Simulation summary

| Formula | Symmetry | Theory | Remark | Energy of mixing ΔE_mix (reference states: Sc₂Ni₂Se₇ and Sc₂Pt₂Se₇, both in space group Fd3̄m) [meV atom⁻¹] |
|---|---|---|---|---|
| PtNiSc₂Se₇ | Imma | vdW-DF | doubtful: it includes the strain energy of another functional's geometry | 3.722 |